{"formula": "TiSi", "sg": "Pnma", "case": "dissolved Ir, rich limits set by the pure elements or spontaneous vacancies, ignoring other compounds", "xc": "optB86b-vdW on r2SCAN geometries", "remark": "the same calculation in r2SCAN missed its lab check; this route is in doubt", "equilibrium activation energy of diffusion by Si vacancies, from its most stable site (Ti-rich) [eV]": 3.63, "equilibrium activation energy of diffusion by Si vacancies, from its most stable site (Si-rich) [eV]": 5.73}
{"formula": "WSi2", "sg": "I4/mmm", "case": "dissolved Cd, rich limits set by the pure elements or spontaneous vacancies, ignoring other compounds", "xc": "optB86b-vdW on r2SCAN geometries", "remark": "the same calculation in r2SCAN missed its lab check; may not be converged with the cell's size; this route is in doubt", "equilibrium activation energy of diffusion by Si vacancies, from its most stable site (W-rich) [eV]": 2.26, "equilibrium activation energy of diffusion by Si vacancies, from its most stable site (Si-rich) [eV]": 2.73}